Computed values

crystal  space group  case  theory  remark  result
Rb5H3Cl2  C2/m  (100) surface, 18.7 Å film  HSE06  -  slab thickness between the outermost nuclei 18.31 angstrom; minimum interatomic distance 2.624 angstrom
HfFe2Ge  Fm-3m  neutral missing Ge atom, 32-atom supercell  rMS-RPBEl  doubtful: the moment doesn't fit the electron count, so bands are partly filled on this k-mesh  net spin magnetic moment per cell 25.79 Bohr magnetons; largest atomic spin magnetic moment 2.396 Bohr magnetons
CdSiAsP  I2_12_12_1  -  PBEsol  -  mean atomic volume 22.2 Å3/atom
Rb3NiO2  -  slab cut parallel to the (100) plane, approx. thickness 9 Å, Na instead of the outermost Rb  PBEsol  doubtful  magnetization M 0.17 μB per atom